Task: estimate the PET-MAD-S 1.6 (machine-learned potential) result for orthorhombic ZrNbMo$_{2}$Ge$_{2}$ (space group Pmn2$_{1}$).
Answer: Debye temperature Θ$_{D}$ from the average sound velocity 418.0 K

Task: estimate the r2SCAN result for tetragonal CoIrAl$_{2}$ (space group P4/mmm) (1 + 1 superlattice).
Answer: magnetic moment per atom 0.09 μB/atom

Q: What does PBEsol+DMFT give for trigonal PdTe$_{2}$ (space group P$\bar{3}$m1)?
A: The largest long-lived d-shell local moment in the paramagnetic state is 0.033 μ_B, the largest equal-time local magnetic moment of any d shell is 0.807 μ_B and the mass enhancement m*/m is 1.019.

Task: estimate the MACE-MPA-0 (machine-learned potential) result for Ag2SSeSr2Te4Y2 (space group Amm2).
Answer: atomic volume 28.8 A^3/atom